{"compound": "α-In2Se3-type single layer of AlInSe2Te whose five atomic planes run Se, Al, Te, In, Se from the bottom up", "system": "the polar form is the one with its fourfold metal below, in a form with sixfold metals and the middle anion off-centre, on the polar form's lattice", "method": "LDA", "remark": "not checked against measurements; rough, as the gap is nearly or fully closed; the gap closes away from the polar form, so it's sensitive to the k-mesh; the polar form is unstable", "ΔE relative to the polar phase [meV per 5-atom cell]": -150.07}